LAK ΔSCF on r²SCAN geometries predicts that a Ga atom (with a share of the trapped electrons; neighbours O at 1.84, 1.87 and 1.90 Å; nearest metal In at 2.61 Å; 1.88 Å from the defect) at an O vacancy (charge 0; the missing O was bonded to 2 In and 1 Ga; nearest metals In at 1.5 Å, Ga at 1.9 Å, Zn at 3.0 Å, In at 3.1 Å and Ga at 3.4 Å) in InGaZnO4 in a low-density amorphous state at 4.75 g/cm³ (remark: not checked against measurements; a learned potential made the glass; includes a lasting rearrangement of the glass) has a gallium 2p core-level binding energy minus its mean value in the film without defects of -0.53 eV.